## C22H34Co2N2O20 (P-1), (100) face, terminated by O (out of CO), with half a layer of H, O, CO, half a layer of H, H, C (out of CO) and C beneath, from the bulk band edges
r²SCAN+rVV10 results
ionization potential: 5.75 eV